Simulation summary

## F on O's site in amorphous In-Ga-Zn oxide (In:Ga:Zn = 4:1:1), mean over sites
DD-PBE0 results
remark: a learned potential made the glass; not checked against measurements; the sites that gave a value needn't be typical; some of the neutral vacancies are shallow in r2SCAN, and may ionise in a larger cell
Fermi level, counted upwards from the conduction band minimum, at which the ion takes two electrons and parts into a neutral O vacancy and a distant ion (charge +1): 0.54 eV

## clean α-Al2O3(0001), surface O atom (bonded to 3 Al, and to Ti of the adsorbate; level with the adsorbate-free surface's top heavy atom; O-Al 1.80 to 2.00 Å, O-adsorbate Ti 2.17 Å) beside intact adsorbed TiI4, coverage 0.73 per nm²
r2SCAN on r2SCAN+rVV10 geometries results
remark: partly dissociated, with a bond stretched by over 18%; at best metastable, as a reacted form is lower
Bader charge of O (ground state): -1.58 e
Bader charge of O (with the core hole, counting its charge): -0.95 e

## Nb_3 on single-layer MoSe2, lowest flat-lying form
r2SCAN+rVV10 results
shortest Nb-Nb distance within the cluster: 2.49 Å
shortest distance to a surface Se atom: 2.51 Å
net Bader charge on the cluster: 1.84 e
net Hirshfeld spin moment on the cluster: 0.9 μB
adhesion energy against the free cluster frozen in this shape (positive if bound): 4.38 eV

## elementary step NH3* + Br* → NH2* + HBr* on HfSi(210) with Si termination (b < c < a setting)
rev-vdW-DF2 results
remark: not checked against measurements
reaction energy (each species adsorbed separately): 1.69 eV